First-principles data

r²SCAN ΔSCF on r²SCAN+rVV10 geometries gives a C atom (in C2H5; bonded to 2 H and C, and to Si of the surface) of reacted ZnEt2 (split into C2H5Zn (on N) and C2H5 (on Si)) on β-Si3N4 (10-10) surface without adsorbates (coverage 0.76 per nm²) (remark: its lab check passed, but had no case like this; other products may be lower) a C 1s core ionization energy (relative to the vacuum level of the surface with no adsorbate, calibrated using one experimental peak) of 289.87 eV.
r²SCAN+rVV10//rev-vdW-DF2 predicts that the surface reaction H2O* + O* → 2 OH* on an Mo(110) slab precovered with 8.0 O adatoms per nm² (1.12 nm² cell) (remark: not checked against measurements) has a ΔrE for separately adsorbed species of -0.31 eV.
HSE06 predicts that B on Ga's site next to Li on Ga's site in wurtzite GaN (P63mc) (charge -1, spin 1/2, about C1 symmetry, nucleus: N with 1 B at 1.61 Å and 2 Ga at 2.01 to 2.02 Å, with the most spin) has a ¹⁴N isotropic hyperfine coupling constant of 33.0 MHz, a dipolar hyperfine coupling T of ¹⁴N (A∥ = A_iso + 2T) of 37.9 MHz, a ¹⁴N quadrupole coupling constant e²qQ/h of 3.96 MHz, an EFG asymmetry (Vxx − Vyy)/Vzz of 0.32, a Voronoi atomic spin population ρ of 0.812 electrons and an integrated s spin density inside the atomic PAW sphere of 0.022 electrons.
HSE06 gives Ti_Ga in zincblende gallium monophosphide (charge -1, spin 1, about Td symmetry, nucleus: Ga with 4 P at 2.35 to 2.36 Å, 7.72 Å from the atom with the most spin, mean of 12 alike) (remark: the isotropic part lacks core polarization) an A_iso(⁶⁹Ga) of 1.77 MHz and an axial hyperfine coupling constant b of ⁶⁹Ga (with A∥ = a + 2b) of 0.07 MHz.
LC-ωPBE-D3(BJ)/SMD//B3LYP-D4 gives the aqueous cleavage of the Si-O bond of Si(OH)2-O in the ring Si(OH)2O(SiH2O)4 (a cluster model of SiO2) by HO2⁻ (keeping its O-O bond) (3 further explicit waters, etchant at 1 mol/L, associative path) (remark: this method missed its lab check) a ΔGRC relative to isolated reactants (T = 25 °C) of -18.3 kJ mol⁻¹, a free energy of the Si–O bond-forming transition state TS1 relative to the isolated reactants at 25 °C of 26.1 kJ mol⁻¹, a ΔG of the adduct intermediate with respect to the separate reactants at 25 °C of -3.5 kJ mol⁻¹, a Gibbs free energy change ΔG on going from the separated reactants to the second TS (Si–O scission) at 25 °C of 40.7 kJ mol⁻¹ and a relative free energy of the product complex (PC) at 25 °C, with the sum of the isolated reactants set to zero of 3.4 kJ mol⁻¹.
PBEsol + defect scattering theory gives substitutional Cl (Cl_Pd) in the off-centre configuration in orthorhombic palladium monosilicide (No. 62) (remark: not checked against measurements; only metastable, as the same atoms are lower as a pair) a Δρ0,avg/c in the dilute limit of 38.3 μΩ cm per at.%.
LAK on r²SCAN geometries gives an O atom (bonded to 1 Ga and 2 Zn; 2.69 Å from the defect) at an O vacancy holding one H (charge -1; as H on metal; the missing O was bonded to 2 Ga and 1 Zn; nearest metals Ga at 1.5 Å, Ga at 1.7 Å, Zn at 2.1 Å, Zn at 3.2 Å and Zn at 3.4 Å) in amorphous In-Ga-Zn-O (In:Ga:Zn = 1:1:2) (remark: such values missed their lab check; a learned potential made the glass; metals trap two of the electrons, and in HSE06 such forms are almost never as stable as charge +1) an oxygen-17 quadrupolar coupling C_Q of 3.38 MHz.
HSE06 predicts that an interstitial O atom near the interface of a HfSiO4 layer on Si(001) (0.8 Å into the Si from interface 2, the lower (001) face of Si against HfSiO4, bonded to 2 Si at charge 0, bonded to 1 Hf + 1 Si at charge -2, Fermi level at the VBM of Si, against O2 molecules) (remark: one site in one model; not checked against measurements) has a ΔEf, charge state 0 of -3.50 eV.